DFT results

antiperovskite Dy$_3$AlC, p-type carriers by HSE06 -> thermopower at 900 K for a doping level of 1e+18 cm⁻³ -21 uV/K, thermopower at 900 K for a doping level of 1e+19 cm⁻³ -19 uV/K, thermopower at 900 K for a doping level of 1e+20 cm⁻³ -2 uV/K, thermopower at 900 K for a doping level of 1e+21 cm⁻³ 93 uV/K
cubic magnesium stannide, hydrogen at an interstitial site by HSE06 (remark: further charges may be stable) -> ε(+1/−1) − E$_v$ 0.06 eV, E$_c$ − ε(+1/−1) 0.13 eV